Formula	Symmetry	Case	Method	WF [eV]	experiment
LiCo$_2$Ga$_3$ (10$\bar{1}$0)	P$\bar{3}$m1, trigonal	-	r2SCAN	3.44	-
Ir2Sb5As	C2/m	(100) surface	r2SCAN	4.67	-
ZnGa$_3$Al$_2$As$_6$ (116)	P$\bar{4}$m2, tetragonal	-	r2SCAN	5.34	-
Hf$_3$Ag (310)	Pm$\bar{3}$m, cubic	-	r2SCAN	3.66	-
ordered Hf$_{0.2}$Ti$_{0.8}$N (001)	I4/m, tetragonal	-	r2SCAN	2.58	-
KSbO3-type Bi$_3$Os$_3$O$_{11}$ (111)	-	-	r2SCAN	4.64	-
MgSi11C11	P3m1	(11-20) surface	PBEsol	5.14	-
Mg2BiN	P63/mmc	(0001) surface	r2SCAN	4.35	-
ScVCoB6	P2/m	(016) surface, no spin	r2SCAN	4.51	-
NbV$_2$Si (102)	P4$_2$/mmc, tetragonal	-	r2SCAN	4.18	-
Ca$_3$BiTe$_2$ (01$\bar{1}$3)	P$\bar{3}$m1, trigonal	-	r2SCAN+rVV10	3.24	-
hexagonal niobium disilicide (10$\bar{1}$1)	-	-	r2SCAN	4.68	NbSi2 (P6222): work function 4.2 eV